Calculated properties

1. amorphous InGaZnO_x (In/Ga/Zn molar ratio 5/1/6), In atom (bonded to 5 O at 2.05 to 2.25 Å), defect-free, quenched sample 2: DFT (r2SCAN) (remark: such values missed their lab check, which had only other elements; a learned potential made the glass) quadrupole coupling C_Q of ¹¹⁵In 151 MHz, field-gradient asymmetry η 0.33
2. amorphous InGaZnO_x (In/Ga/Zn molar ratio 2/2/1), In atom (bonded to 6 O at 2.05 to 2.36 Å), defect-free, quenched sample 4: HSE06 on r2SCAN geometries (remark: such values missed their lab check, which had only other elements; a learned potential made the glass) quadrupole coupling C_Q of ¹¹⁵In 80 MHz